crystal & case & functional & remark & shift in bulk-based ionization potential from the bare-slab value (averaged over both surfaces) [eV] \\
\hline
polar o-phase (Pca21) ZrO₂ (011) film with 8 layers of metal ions and vacuum on both sides & c as the polar axis, uptake of 1 NH₃ per surface in a 38 Å² cell & one-shot HSE06 on r2SCAN+rVV10 orbitals and geometries & not checked against measurements; the bare film is only metastable; it may have no barrier to the lower form; sensitive to the arrangement of H; only metastable & 0.35 \\